KPt6AgB2 (P6/mmm)
functional: r2SCAN
density: 14.70 g/cm³
energy above competing phases: 16 meV/atom
cohesive energy: 5.32 eV/atom
states at Fermi level: 0.32 per eV per atom

tetragonal AgPdSc$_2$ (P4/mmm, No. 123)
functional: r2SCAN
density: 6.69 g/cm³
energy above competing phases: 3 meV/atom
cohesive energy: 4.34 eV/atom
states at Fermi level: 0.71 per eV per atom

rhombohedral Co$_{15}$Ti$_2$Y$_2$ (R$\bar{3}$m, No. 166)
functional: r2SCAN
density: 7.77 g/cm³
energy above competing phases: 27 meV/atom
cohesive energy: 4.78 eV/atom
states at Fermi level: 0.62 per eV per atom

LiEu4B3N6 (Im-3m)
functional: r2SCAN
density: 6.18 g/cm³
energy above competing phases: -32 meV/atom
cohesive energy: 5.39 eV/atom
states at Fermi level: 0.10 per eV per atom
experiment: density = 5.93 g/cm³ (cubic, X-ray density)

tetragonal ZrSe (P4/nmm, No. 129)
functional: r2SCAN
density: 6.75 g/cm³
energy above competing phases: 157 meV/atom
cohesive energy: 5.51 eV/atom
states at Fermi level: 0.65 per eV per atom

tetragonal Si$_2$BP (I$\bar{4}$2d, No. 122)
functional: r2SCAN
density: 2.67 g/cm³
energy above competing phases: 38 meV/atom
cohesive energy: 4.93 eV/atom

hexagonal AlTiZr (P6$_3$/mmc, No. 194)
functional: r2SCAN
density: 4.96 g/cm³
energy above competing phases: 36 meV/atom
cohesive energy: 5.01 eV/atom
states at Fermi level: 0.93 per eV per atom

rhombohedral Ga$_3$O$_7$As (R3m, No. 160)
functional: r2SCAN
density: 5.16 g/cm³
energy above competing phases: 15 meV/atom
cohesive energy: 4.63 eV/atom